Calculated properties

K2GdIrO6 (Fm-3m)
functional: r²SCAN
highest pure quadrupole resonance frequency of oxygen: 1.15 MHz

AgIrI4 (C2/m)
functional: r2SCAN+rVV10
calculated direct band gap with SOC: 1.12 eV

tetragonal AgFeZr2 (P4/mmm)
functional: r²SCAN
Zr 4d projected DOS at the Fermi level (states/eV per Zr atom): 0.99
Fe 3d projected DOS at the Fermi level (states/eV per Fe atom): 0.58
Ag 4d projected DOS at the Fermi level (states/eV per Ag atom): 0.093

monoclinic Co2Pt3Rh4 (C2/m)
functional: r²SCAN
saturation magnetization: 0.71 T
degree of spin polarisation at the Fermi energy: -12 %